Task: estimate the DFT (r2SCAN) result for Sn segregated to the Σ3 (111)[1-10] symmetric tilt GB in body-centred cubic W (1.44 solute atoms/nm²) (remark: this method missed its lab check).
Answer: impurity segregation energy at its preferred segregation site, relative to its preferred site in bulk tungsten (negative if bound) -1.68 eV